Q: What does PBEsol give for BaSrScHfO<sub>6</sub> [F-43m]?
A: The frequency of the lowest Γ-point optical mode (negative values denote imaginary frequencies) is -105.8 cm-1.

Task: estimate the r²SCAN+D3(BJ) result for SbO<sub>2</sub>IF<sub>8</sub> [P2<sub>1</sub>/c] (at 2 gigapascals).
Answer: frequency of the lowest Γ-point optical mode (negative values denote imaginary frequencies) 49.64 cm-1

Task: estimate the PET-OMat-S (machine-learned potential) result for Ta4RuCo4Ni [P4/mmm].
Answer: frequency of the lowest Γ-point optical mode (negative values denote imaginary frequencies) 52.87 cm-1

Task: estimate the PBEsol result for RbVP<sub>2</sub>O<sub>8</sub> [C2/m].
Answer: frequency of the lowest Γ-point optical mode (negative values denote imaginary frequencies) -43.26 cm-1

Q: What does PET-OMat-S (machine-learned potential) give for BaCaPb [P4/nmm]?
A: The frequency of the lowest Γ-point optical mode (negative values denote imaginary frequencies) is 48.35 cm-1.

Task: estimate the r²SCAN+D3(BJ) result for urea (CH<sub>4</sub>N<sub>2</sub>O).
Answer: frequency of the lowest Γ-point optical mode (negative values denote imaginary frequencies) 48.29 cm-1

Task: estimate the HISS result for Ca7Sb3O2 [I4/mmm].
Answer: frequency of the lowest Γ-point optical mode (negative values denote imaginary frequencies) 61.16 cm-1

Q: What does HSE06 give for Sr<sub>4</sub>Pt<sub>3</sub>P [Pmm2]?
A: The frequency of the lowest Γ-point optical mode (negative values denote imaginary frequencies) is 36.77 cm-1.

Task: estimate the MACE-MPA-0 (machine-learned potential) result for MnPd<sub>5</sub>P [P4/mmm].
Answer: frequency of the lowest Γ-point optical mode (negative values denote imaginary frequencies) 78.99 cm-1

Q: What does PET-OMat-S (machine-learned potential) give for Hf<sub>4</sub>InC<sub>2</sub>As [P-6m2]?
A: The frequency of the lowest Γ-point optical mode (negative values denote imaginary frequencies) is 59.77 cm-1.

Task: estimate the MACE-MPA-0 (machine-learned potential) result for V3Co2Pt [P4/mmm].
Answer: frequency of the lowest Γ-point optical mode (negative values denote imaginary frequencies) 71.81 cm-1

Task: estimate the MACE-MPA-0 (machine-learned potential) result for PdNiCuSn [Pmmm].
Answer: frequency of the lowest Γ-point optical mode (negative values denote imaginary frequencies) 99.48 cm-1

Q: What does r²SCAN+D3(BJ) give for COS [R3m] (at 3 GPa)?
A: The frequency of the lowest Γ-point optical mode (negative values denote imaginary frequencies) is 157.3 cm-1.

Q: What does PET-OMat-S (machine-learned potential) give for Cr<sub>2</sub>NiPt<sub>5</sub> [I4/mmm]?
A: The frequency of the lowest Γ-point optical mode (negative values denote imaginary frequencies) is 72.91 cm-1.

Q: What does rVV10 give for CoC<sub>4</sub>N<sub>2</sub>H<sub>4</sub>I<sub>2</sub> [Cmmm]?
A: The frequency of the lowest Γ-point optical mode (negative values denote imaginary frequencies) is -63.20 cm-1.

Task: estimate the PBEsol result for ScHf<sub>2</sub>As [Cmcm].
Answer: frequency of the lowest Γ-point optical mode (negative values denote imaginary frequencies) 74.09 cm-1